Crystal	Symmetry	System	Functional	Remark	Activation energy of diffusion at a fixed vacancy concentration [eV]
Ni2Al3	P-3m1	La migration by the vacancy mechanism, on Al's site, paired with a vacancy of Al	RPBE on r²SCAN geometries	the same calculation in r2SCAN missed its lab check	-0.27
intermetallic RhAl	Pm-3m	Li diffusion by exchange with a vacancy, replacing aluminum, with an aluminum-site vacancy as its partner	PBEsol on r²SCAN geometries	the same calculation in r2SCAN missed its lab check; may not be converged with the cell's size	2.41